[r2SCAN] IrRhW₂ (space group Pmmm, #47): first-neighbor distance r(W–W) = 2.74 Å, shortest Rh–Ir distance = 2.75 Å
[r²SCAN+U+rVV10] I₄InV (space group C2/m, #12): Drude plasma frequency = 1.25 eV, r.m.s. Fermi speed = 3.09 ×10⁵ m/s, ρλ = 99.7 ×10⁻¹⁶ Ω m², smallest intraband plasma frequency = 0.41 eV, Drude plasma energy (maximum over directions) = 1.60 eV, resistivity–mean free path product along the best axis = 61.8 ×10⁻¹⁶ Ω m²
[r²SCAN+rVV10] Br₂HgI₂In₄ (space group C2/m, #12): energy separation between the two highest valence bands = 1.12 eV
[r2SCAN] MgHfZrPd (space group P4mm): volume = 19.9 Å³ per atom
[r2SCAN] Al₄NiRuY₂ (space group Amm2, #38): volume = 18.3 Å³ per atom
[r2SCAN] Ag₄Ca₅Pt (space group P4/mmm, #123): E_f = -0.42 eV atom⁻¹
[r2SCAN] Sr4HfTi3O12 (space group Cmmm): mean Bader effective charge Q_B of Sr = 1.63 e, mean Bader effective charge Q_B of Hf = 2.67 e, mean Bader effective charge Q_B of Ti = 2.34 e, mean Bader effective charge Q_B of O = -1.35 e
[r²SCAN+rVV10] ordered Cu₃Ta₀.₅Nb₀.₅Te₄ (space group P-4m2, #115): bulk modulus K = 38 GPa
[r2SCAN] BBiSc₃ (space group Pm-3m, #221): volume = 20.4 Å³ per atom
[r2SCAN] K2Cu3P4O12F4 (space group P21/c): shear modulus G = 22.5 GPa, Young's modulus E = 55.8 GPa, Poisson's ratio = 0.24, calculated density = 3.43 g/cc, bulk modulus = 34.4 GPa, A^U = 0.61
[HSE06] CoO₅PZn (space group P-1, #2): calculated direct gap E_g^dir = 2.73 eV
[r2SCAN] GaMgZnZr (space group Pmmm, #47): stiffness coefficient c44 = 71.8 GPa, stiffness coefficient c55 = 72.6 GPa, stiffness coefficient c66 = 84.2 GPa